Calculations on an O atom (bonded to 2 In and 1 Ga; 3.93 Å from the defect) at interstitial H (charge +1; as a hydroxyl; nearest metals Ga at 2.3 Å, In at 2.7 Å, Ga at 3.1 Å, In at 3.3 Å and Ga at 3.3 Å) in amorphous indium gallium oxide with an atomic In:Ga ratio of 1:2 with LAK on r2SCAN geometries (remark: such values missed their lab check; a learned potential made the glass) yield a NQCC C_Q for ¹⁷O of 4.38 MHz. With r2SCAN+rVV10, we obtain for a surface Mo atom (bonded to 10 Mo, and to 2 C and Co of the adsorbate; 0.2 Å above the adsorbate-free surface's top heavy atom) beside intact adsorbed dicobalt hexacarbonyl tert-butylacetylene on clean (110) surface of molybdenum (surface concentration Γ = 0.65 nm⁻²) (remark: partly dissociated, with a bond stretched by over 18%) a shortest Mo–Mo bond length of 2.70 Å, a d_max(Mo–Mo) of 3.21 Å, a shortest Mo–C_ads bond distance of 2.34 Å, a d_max(Mo–C) to the adsorbate of 2.55 Å and a distance from surface Mo to the bonded Co atom of the adsorbate of 2.72 Å.